Within rev-vdW-DF2, the reaction Ru(acac)2(CO)2* → Ru(acac)2(CO)* + CO* on Al-terminated RuAl(100) precovered with 22.3 Ru per nm² (1.61 nm² cell, acac: acetylacetonate) (remark: the program warned about an electronic state; the search may have missed a lower arrangement of the layer) is found to have a Ru-C bond length in the transition state (breaking bond) of 2.53 Å, an imaginary frequency of the transition state (magnitude, rigid slab) of 45 1/cm, a net charge on the adsorbate at the saddle point (Bader partitioning) of -1.24 e and a ΔE_ZPE‡ for the forward reaction of -0.09 eV.